r2SCAN+rVV10 gives an isolated slab with 6 metal-atom layers built from bulk P21/c Hf<sub>0.5</sub>Zr<sub>0.5</sub>O<sub>2</sub> in the (-111) orientation (Hf and Zr in alternate planes, with 2 H2O taken up on each face, doped with 2 Gd for Hf and 1 O vacancy per 44 Å² cell, dopants in the outermost cation layer at the face with the higher vacuum level before doping) (remark: this method missed its lab check) a segregation energy relative to the film center (negative if favorable) of -0.953 eV per Gd.

PBEsol on r2SCAN+rVV10 geometries gives an unsupported (111) nanosheet comprising 6 cationic layers of orthorhombic Pca21-HfO<sub>2</sub> (polar axis c, with 1 × (OH⁻ added on the positive face and H⁺ added on the negative face), doped with 2 Gd for Hf and 1 O vacancy per 45 Å² cell, dopants in the outermost cation layer at the polarization's negative face) (remark: the same calculation in r2SCAN+rVV10 missed its lab check; includes a lasting rearrangement of the host; the doped film is only metastable with the dopants in the middle) a segregation energy relative to the film center (negative if favorable) of -0.735 eV per Gd.